First-principles data

TiCu2Si [P4/mmm]
functional: DFT-PBEsol
elastic Debye temperature: 476.5 K

SnHg4Se5 [I-4]
functional: DFT-PBEsol
elastic Debye temperature: 58.13 K

Pt2Pd2Co3Ni [C2/m]
functional: PET-OMat-S (machine-learned potential)
elastic Debye temperature: 362.8 K

RbLiCd3O4 [Cm]
functional: DFT-PBEsol
elastic Debye temperature: 283.1 K